Formula & Symmetry & Case & Functional & Remark & Work function [eV] & measured \\
\hline
YSc2S3 (yttrium scandium sulfide) & No. 164 & (10-10)-oriented surface, 9.6 Å film & DFT-LDA & - & 3.85 & - \\
Ti2Ni2GeSi(010) surface & No. 26 & 21.1 Å film & HISS & - & 3.95 & - \\
La2PdAs (lanthanum palladium arsenide) & No. 63 & (001)-oriented surface, 4.4 Å film & HSE06 hybrid DFT & - & 2.72 & - \\
elemental manganese(0001) surface & No. 194 & 9.9 Å film & vdW-DF2 & - & 4.91 & Mn (I-43m): work function = 3.76 eV (photoelectric) \\
Au2In & - & (101) film, about 9 Å thick & r2SCAN meta-GGA & - & 4.58 & - \\
ordered MoS0.5Se1.5 & - & substitutional arsenic on the selenium site (AsSe) (site 2 of 3) in a sheet, 1 in 18 & optB88-vdW & doubtful & 5.77 & - \\
ordered SnSe1.5Te0.5 & No. 6 & isolated sheet, 2 layers & rev-vdW-DF2 & doubtful & 5.71 & - \\
W-Pt compound WPt5 & No. 65 & (010)-oriented surface, 5.9 Å film & r2SCAN meta-GGA & - & 5.16 & - \\